Simulation summary

DD-RSH-CAM with spin-orbit coupling run on In(H2PO2)3 (No. 148) finished: calculated bandgap energy = 8.94 eV
r²SCAN+rVV10 run on Ca4BiBr5 (Cmmm) finished: calculated Eg^dir = 1.86 eV
an independent-particle absorption spectrum (r²SCAN+rVV10, shifted to HSE06's gap) run on K2TlAsS3 (P213), gap: HSE06, wavelength: 589, thickness: 500 finished: optical anisotropy Δn (589 nm) = 0.000
DFT-r2SCAN run on Na2Ca2NF3 (R-3m) finished: heat of formation = -2.59 eV per atom
DFT-r2SCAN run on ZnGaAlSe4 (I-4) finished: ε∞ (r2SCAN) = 6.23
r²SCAN+rVV10 run on Na4Zn4BiP3 (Amm2) finished: heat of formation = -0.42 eV per atom
DFT-r2SCAN run on TlAgZrTe3 (Cmc21) finished: low-frequency dielectric constant = 38.5
DFT-r2SCAN run on LaRuPO (No. 129) finished: magnetization M = 0.00 Bohr magnetons per atom